TaBa2O4(001) surface (space group I4/mmm), slab thickness = 13.3 Å | r²SCAN | work function: 2.67 eV
NbTi5(110) surface (space group Amm2), slab thickness = 7.8 Å | HSE06 | work function: 3.60 eV
Ni3Ti3Ge2Si(10-10) surface (space group P-62m), slab thickness = 21.3 Å | LDA | work function: 3.99 eV
Ni6CoHf2, film, in (001) orientation,, thickness ≈ 12 Å, indices referred to the ordered cell | PBEsol | work function: 5.00 eV